DFT results

[r2SCAN+U] CdF8Li2Np in I-4: calculated energy band gap = 2.4 eV
[r²SCAN] Ba2GaSi3Zn4 in P-4m2: calculated energy band gap = 0.0 eV
[HSE] As4CeHfSr2 in P2/m: calculated energy band gap = 0.4 eV
[HSE] Co3Li3O16P4 in P1: calculated energy band gap = 2.4 eV
[HSE] In2PaVO8 in Cmmm: calculated energy band gap = 2.8 eV
[HSE] Ca2NbWO6 in P21/c: calculated energy band gap = 1.1 eV
[HSE] K3Pm2AcSe6 in C2/m (remark: 4f levels left out): calculated energy band gap = 2.9 eV
[HSE] SrBi2O6 in P-31m: calculated energy band gap = 2.8 eV; vs lab value: band gap 1.93 eV (PbSb2O6 type)